Computed values

Compound & Symmetry & Method & min. optical phonon freq. at Γ (imag. as negative) [cm⁻¹] \\
\hline
CoGe2TeO6 & Fm-3m & PET-OMat-S (machine-learned potential) & -251.8 \\